DFT results

revTPSS predicts that CdRb2O2 [I4/mmm] (remark: doubtful: it includes the strain energy of another functional's geometry) has a formation energy of -1.02 eV/atom. SCAN+rVV10 predicts that CuIrRuTa [Pmmm] has a formation energy of -0.35 eV/atom. LAK predicts that Ru2PdAl3 [Cmmm] (remark: doubtful: it includes the strain energy of another functional's geometry) has a formation energy of -0.86 eV/atom. DFT (r2SCAN) gives CoCu3 [Pmmm] a formation energy of 0.12 eV/atom. DFT (r2SCAN) gives Al4PAs2Sb [P-4m2] a formation energy of -0.53 eV/atom. PET-OMat-S (machine-learned potential) predicts that Ti7MnGe4 [C2/m] has a formation energy of -0.59 eV/atom. LAK predicts that YLa3O6 [P3m1] (remark: doubtful: it includes the strain energy of another functional's geometry) has a formation energy of -3.79 eV/atom. hybrid DFT (HSE06) gives HgLiCsF6 [P312] a formation energy of -1.69 eV/atom. RPA@r²SCAN gives RuMoW2 [Fm-3m] a formation energy of 0.18 eV/atom. rMS-RPBEl gives Ni2As [P4/nmm] (remark: doubtful: it includes the strain energy of another functional's geometry) a formation energy of -0.25 eV/atom. PBEsol+D3(BJ)+SOC predicts that SrLu2S2H4 [I4/mmm] has a formation energy of -1.28 eV/atom. PET-OMat-S (machine-learned potential) predicts that CuNiMg [Imma] has a formation energy of -0.18 eV/atom. hybrid DFT (HSE06) gives TiHfN [P4/nmm] a formation energy of -1.27 eV/atom. DFT (PBEsol) gives Sn4S5 [I4/m] a formation energy of -0.43 eV/atom. DFT (LDA) gives Al2RhNb [P4/mmm] a formation energy of -0.68 eV/atom. DFT (r2SCAN) gives HfGe [Fm-3m] a formation energy of -0.69 eV/atom. DFT (PBEsol) predicts that K2SeSO8 [P1] has a formation energy of -1.28 eV/atom. r²SCAN+SOC gives AlInCuZr [Pmmm] a formation energy of -0.34 eV/atom. DFT (r2SCAN) gives Al9RhMo2 [P312] a formation energy of -0.32 eV/atom. DFT (r2SCAN) predicts that Ga2InN2As [Imm2] has a formation energy of -0.18 eV/atom. RPA@r²SCAN gives LiGaSbH [P3m1] a formation energy of -0.22 eV/atom. WC predicts that Al5As4Sb [R3m] has a formation energy of -0.39 eV/atom. MS2 predicts that Mg2SrSi2 [I4/mmm] (remark: doubtful: it includes the strain energy of another functional's geometry) has a formation energy of -0.34 eV/atom. hybrid DFT (HSE06) gives Ni2RuV [P4/mmm] a formation energy of -0.14 eV/atom. hybrid DFT (HSE06) gives Al4Hg3InZn4 [I4mm] (remark: doubtful: it includes the strain energy of another functional's geometry) a formation energy of 0.08 eV/atom. DFT (PBEsol) gives Na3Rb2CsP2 [R-3m] a formation energy of -0.23 eV/atom. rVV10 predicts that Lu2LaF3At6 [Cm] has a formation energy of -2.25 eV/atom. hybrid DFT (HSE06) gives Ga4Zr3Hf [Cm] a formation energy of -0.69 eV/atom. DFT (LDA) predicts that Ag8TiHfMg2 [Immm] (remark: doubtful: it includes the strain energy of another functional's geometry) has a formation energy of -0.12 eV/atom. vdW-DF-cx predicts that Ti4V4C3N [I4mm] (remark: doubtful: it includes the strain energy of another functional's geometry) has a formation energy of -0.88 eV/atom. optB88-vdW predicts that SnPb2CaTe4 [P4/mmm] has a formation energy of -0.71 eV/atom. DFT (r2SCAN) gives Hf2YN3 [P-3m1] (remark: doubtful: two programs disagree under PBEsol) a formation energy of -1.95 eV/atom.